Computed values

formula; symmetry; functional; remark; enthalpy of mixing ΔH_mix from the Pm-3m end members TaNb and NbMo [meV per atom]
Ta2Nb3Mo; No. 164; rSCAN; doubtful: it includes the strain energy of another functional's geometry; 5.814